Simulation summary

CuZn2GaS4 (I-4), (110) surface by r2SCAN (remark: may be polar) -> surface energy 0.66 J/m2
WC (210) (Fm-3m) by PBEsol (remark: perhaps lowered by a distortion) -> surface energy 1.48 J/m2 [measured: WC (P-6m2): mean surface energy = 2.8 J/m²]
HgCdSbP3 (001) (P4_1) by r2SCAN -> surface energy 0.36 J/m2
HfTa8MoGa2 (001) (Cccm) by r2SCAN -> surface energy 2.43 J/m2
Pb2S5 (310) (C2) by r2SCAN+rVV10 -> surface energy 0.38 J/m2
LiAg11Au4 (001) (I4/mmm) by r2SCAN -> surface energy 1.00 J/m2
Ti3Al (10-10) (P6_3/mmc) by r2SCAN -> surface energy 2.21 J/m2
SbS2 (C2/m), (001) surface by r2SCAN+rVV10 -> surface energy 0.21 J/m2
CrZrSbO6 (P-31c), (10-13) surface by r2SCAN+U -> surface energy 1.51 J/m2
SrCoSiH (103) (P4/nmm), ISPIN = 1 by r2SCAN -> surface energy 1.21 J/m2
KNaSn2Cl6 (11-23) (R3) by r2SCAN+rVV10 (remark: perhaps lowered by a distortion) -> surface energy 0.21 J/m2
TiGeTe (P4/nmm), (001) surface by r2SCAN+rVV10 -> surface energy 0.24 J/m2
PrRu2Si2 (001) (I4/mmm) by r2SCAN -> surface energy 1.47 J/m2
Ba6SrBi3F8 (102) (P4/mmm) by r2SCAN+rVV10 -> surface energy 0.58 J/m2
low-temperature argyrodite Cu8GeS6 (100) by r2SCAN (remark: may be polar) -> surface energy 0.31 J/m2
HfTiNb4O8N4 (010) (Pc) by r2SCAN -> surface energy 1.52 J/m2
Mg2In (10-10) (P-62m) by r2SCAN -> surface energy 0.66 J/m2
CdZnSn2As4 (103) (I-4) by r2SCAN+rVV10 -> surface energy 0.80 J/m2
ZnMnS2 (320) (Pna2_1) by r2SCAN -> surface energy 0.55 J/m2
LiMg2AlO4 (Cmmm), (100) surface by r2SCAN+rVV10 -> surface energy 1.30 J/m2
Sc4Zr2Tc3Al3 (01-13) (P-3m1) by r2SCAN -> surface energy 1.87 J/m2
Sc3AsSe2 (01-12) (R-3m) by r2SCAN -> surface energy 0.84 J/m2
Ta2NbB2 (111) (Cmmm) by r2SCAN -> surface energy 2.87 J/m2
BaPd4Sb3 (021) (Cmcm) by r2SCAN (remark: perhaps lowered by a distortion) -> surface energy 0.57 J/m2
TiSn6O8 (551) (F-43m) by r2SCAN (remark: may be polar) -> surface energy 0.39 J/m2
HfNbO3N (100) (P2_1) by r2SCAN -> surface energy 1.46 J/m2
Mg3H4O (01-12) (P-3m1) by r2SCAN+rVV10 -> surface energy 0.77 J/m2
Li3Cd2SiAs (112) (P-4m2) by r2SCAN -> surface energy 0.63 J/m2
BiTe (210) (Fm-3m) by r2SCAN+rVV10 -> surface energy 0.30 J/m2
MnNiAs (P4/nmm), (112) surface by r2SCAN -> surface energy 1.15 J/m2
Sc3C4 (110) (P4/mmm) by r2SCAN -> surface energy 1.22 J/m2
Y4N3S (01-18) (R-3m) by r2SCAN+rVV10 -> surface energy 1.19 J/m2